Calculated properties

orthorhombic CsGaSeTe (space group #25); DFT (PBE); atomic volume: 39.7 Å3/atom
trigonal ScCu2GaO4 (space group #164), uniaxial [0001] strain of +1.6%, laterally clamped; DFT (PBEsol); ε(0): 12.4